Computed values

BeSiS3 (C222) by HSE06 → theoretical least direct gap 3.34 eV
ZnAl2SnSb4 (I-42m) by r2SCAN → energy of formation -0.19 eV per atom
KGeSb (R3m) by r2SCAN+rVV10 → shear modulus 21 GPa, Young's modulus 51 GPa
Bi3YPbSi3O13 (P63) by HSE06 → theoretical band gap 5.03 eV